First-principles data

Cs2Cu2ZrTe4 (cesium copper zirconium telluride) in No. 21 was studied in GGA-PBEsol, where its hole effective mass m_h* harmonically averaged over directions equals 0.739 m₀.
La5Ag4Sn in P4/mmm was studied in r²SCAN, where its DOS near E_F (about ±0.2 eV) equals 0.942 states/eV per atom.
MgCdZnSe3 (magnesium cadmium zinc selenide) in No. 186 (at 1.5 GPa) was studied in PBEsol+U, where its electron band mass equals 0.11 m₀.
When unstrained In2S3 (β, I41/amd) is measured, the smallest direct gap is 2.03 eV (300 K, optical). Within HSE, diindium trisulfide in No. 167 (+1% uniaxial strain along [11-20], other dimensions held) is found to have a theoretical E_g^dir of 1.616 eV, an energy difference ΔE with respect to the unstrained lattice of 0.835 meV/atom and an applied uniaxial stress (σ > 0 for tension) of 1.293 GPa.
Within TASK, Ce2O2Cl5 in No. 65 is found to have a DOS near E_F (about ±0.2 eV) of 0.664 states/eV per atom.
Within SevenNet-l3i5 (machine-learned potential), NiSi2 in Fm-3m (-1.5% biaxial strain in the (001) plane) (remark: without LO-TO splitting) is found to have a highest optical phonon frequency at Γ of 289 cm-1.
AgZnGa2 in Cmcm was studied in r²SCAN, where its mean atomic volume equals 17.7 Å^3/atom.
Ag2CdGeS4 in No. 121 was studied in r²SCAN, where its compression modulus equals 62 GPa.
Within GGA-PBEsol, RhPt5Cu4 in P4/mmm is found to have a heat of formation of -0.10 eV/atom.
Within DD-r2SCANH, SrCa2MoN4 in Pmn21 is found to have a theoretical energy band gap of 4.24 eV.
Within GGA-PBEsol, CoAl6Ge2 (cobalt aluminum germanide) in No. 174 (remark: doubtful: a label or description may not fit the structure that was computed) is found to have a relative energy taking the P-62m atomic ordering with 50% unlike-species pairs as zero of 88.66 meV/atom.
K5HF4 in No. 166 was studied in GGA-PBEsol, where its heat of formation equals -2.22 eV/atom.
Within PET-OMat-S (machine-learned potential), ScAgSnS4 (scandium silver tin sulfide) in No. 74 is found to have a mean atomic volume of 22.7 Å^3/atom.
intermetallic Pt3Ni in No. 123 was studied in WC, where its DOS near E_F (about ±0.2 eV) equals 1.469 states/eV per atom, its avg. Fermi velocity v_F equals 3.328 10⁵ m/s, its DOS spin polarization near E_F equals -17.23 % and its largest single-site spin moment (m_max) equals 0.755 Bohr magnetons.
Within HSE, YScCu2O4 (yttrium scandium copper oxide) in No. 164 (-3.6% biaxial strain in the (0001) plane) is found to have a theoretical energy band gap of 3.92 eV.
Ag2CuAsS4 in No. 42 was studied in r²SCAN, where its mean atomic volume equals 20.9 Å^3/atom.